With r2SCAN meta-GGA, we obtain for Al on Zn's site next to interstitial O in InGaZnO4 (space group P2/m) (Ga and Zn ordered in rows, charge +1, on the O site with 2 Ga at 1.89 to 1.90 Å and 2 Zn at 1.99 to 2.34 Å) (remark: such values missed their lab check) an initial-state O 1s binding-energy shift from the perfect crystal (one atom 1.0 Å from the defect's centre) of 2.35 eV, an initial-state O 1s binding-energy shift from the perfect crystal (one atom 1.8 Å from the defect's centre) of 0.04 eV, an initial-state O 1s binding-energy shift from the perfect crystal (one atom 2.0 Å from the defect's centre, the lower in value of 2 sorts there) of 0.25 eV, an initial-state O 1s binding-energy shift from the perfect crystal (one atom 2.0 Å from the defect's centre, the higher in value of 2 sorts there) of 2.01 eV, an initial-state O 1s binding-energy shift from the perfect crystal (one atom 2.1 Å from the defect's centre) of 0.40 eV and an initial-state O 1s binding-energy shift from the perfect crystal (one atom 2.8 Å from the defect's centre) of 0.30 eV.